| crystal | case | method | remark | C_Q(⁶⁷Zn) [MHz] | quadrupolar asymmetry |
|---|---|---|---|---|---|
| amorphous InGaZnO4 of low density (5.24 g/cm³) | Zn atom (bonded to 4 O; 2.44 Å from the defect) at interstitial H (charge -1; as a hydroxyl; nearest metals Zn at 2.4 Å, In at 2.7 Å, Zn at 2.8 Å, In at 2.9 Å and In at 2.9 Å) | r2SCAN | such values missed their lab check; a learned potential made the glass; it may ionize in a larger cell; metals trap two of the electrons, and in HSE06 such forms are almost never as stable as charge +1 | 24.3 | 0.66 |